Task: estimate the HSE06 result for nitrogen on a lattice site (N_Si) in diamond cubic Si (space group Fd-3m) (charge 0, spin 1/2, about C3v symmetry, nucleus: Si with 4 Si at 2.35 Å, 3.73 Å from the atom with the most spin, mean of 3 alike).
Answer: spin-up minus spin-down electron count in the atom's Voronoi cell 0.035 electrons, spin-up minus spin-down s occupation in the atom's PAW sphere 0.004 electrons, PAW-sphere p spin population of the atom 0.010 electrons and integrated d spin density inside the atomic PAW sphere 0.002 electrons